According to DFT-r2SCAN, an In atom (bonded to 5 O; to 6 O without the defect; 2.63 Å from the defect) at an O vacancy holding one H (charge +1; as H on metal; the missing O was bonded to 3 In; nearest metals In at 2.1 Å, In at 2.2 Å, In at 2.6 Å, Ga at 2.7 Å and Ga at 3.2 Å) in amorphous In-Ga-Zn oxide (In:Ga:Zn = 2:1:3) (remark: such values missed their lab check, which had only other elements; a learned potential made the glass) has a C_Q(¹¹⁵In) of 267 MHz and a quadrupolar asymmetry parameter ηQ of 0.45.

At the LAK on r2SCAN geometries level, an In atom (bonded to 5 O; 3.64 Å from the defect) at interstitial H (charge -1; as H on metal; nearest metals Ga at 1.6 Å, Zn at 2.2 Å, Zn at 2.6 Å, Ga at 3.1 Å and Ga at 3.2 Å) in amorphous In-Ga-Zn oxide (In:Ga:Zn = 1:2:1) (remark: such values missed their lab check, which had only other elements; a learned potential made the glass; usually not the lowest form at this charge; includes a lasting rearrangement of the glass) shows a C_Q(¹¹⁵In) of -84 MHz.

According to HSE06 on r2SCAN geometries, an In atom (bonded to 6 O at 2.01 to 2.52 Å) in amorphous In-Ga oxide (In:Ga = 1:5) (defect-free, quenched sample 3) (remark: such values missed their lab check, which had only other elements; a learned potential made the glass) has a C_Q(¹¹⁵In) of -396 MHz.

At the DFT-r2SCAN level, an In atom (bonded to 4 O; to 5 O without the defect; 2.78 Å from the defect) at interstitial H (charge -1; as a hydroxyl; nearest metals Ga at 2.4 Å, In at 2.5 Å, In at 2.8 Å, In at 3.0 Å and In at 3.6 Å) in amorphous mixed oxide of indium, gallium and zinc in the atomic proportions 3:2:1 (remark: such values missed their lab check, which had only other elements; a learned potential made the glass; it may ionize in a larger cell; metals trap two of the electrons, and in HSE06 such forms are almost never as stable as charge +1) shows a C_Q(¹¹⁵In) of -322 MHz and a quadrupolar asymmetry parameter ηQ of 0.76.

According to LAK on r2SCAN geometries, an In atom (bonded to 6 O; 3.23 Å from the defect) at an O vacancy holding one H (charge +1; as H on metal; the missing O was bonded to 2 In and 1 Ga; nearest metals Ga at 1.9 Å, In at 2.1 Å, In at 2.4 Å, Ga at 3.0 Å and In at 3.1 Å) in amorphous oxide of In and Ga in the atomic ratio 2:1 (remark: such values missed their lab check, which had only other elements; a learned potential made the glass) has a C_Q(¹¹⁵In) of 283 MHz.

At the DFT-r2SCAN level, an In atom (bonded to 5 O; 3.40 Å from the defect) at interstitial H (charge +1; as a hydroxyl; nearest metals In at 2.7 Å, In at 2.8 Å, Zn at 2.8 Å, In at 2.9 Å and In at 3.1 Å) in amorphous oxide of In and Zn in the atomic ratio 2:1 (remark: such values missed their lab check, which had only other elements; a learned potential made the glass) shows a C_Q(¹¹⁵In) of 278 MHz and a quadrupolar asymmetry parameter ηQ of 0.57.

At the DFT-r2SCAN level, an In atom (bonded to 5 O at 2.00 to 2.18 Å) in amorphous-phase In2O3 (non-defective cell, melt-quench realization 7) (remark: such values missed their lab check, which had only other elements; a learned potential made the glass) shows a C_Q(¹¹⁵In) of 331 MHz and a quadrupolar asymmetry parameter ηQ of 0.48.

At the HSE06 on r2SCAN geometries level, an In atom (bonded to 5 O at 2.05 to 2.26 Å) in amorphous mixed oxide of indium, gallium and zinc in the atomic proportions 4:1:1 (non-defective cell, melt-quench realization 7) (remark: such values missed their lab check, which had only other elements; a learned potential made the glass) shows a C_Q(¹¹⁵In) of -196 MHz.